Q: What does RPBE give for N diffusion along the Σ11 (113)[1-10] symmetric tilt grain boundary in fcc Cu (remark: the same calculation in r2SCAN missed its lab check)?
A: The energy change on segregation from the lowest-energy site in bulk Cu (negative if energetically favourable) is -0.43 eV.